Simulation summary

(0 0 1) Li4Sr3Si2N6 surface (C2/m, #12), a half-occupied layer of Sr termination above 2 Li, from the bulk band edges by HSE → ionization energy 2.4 eV
(1 1 2) Ag2ZnGeTe4 surface (I-4, #82), a half-occupied layer of Te termination above Ag2ZnGe, from the bulk band edges by r²SCAN+rVV10 → ionization energy 5.8 eV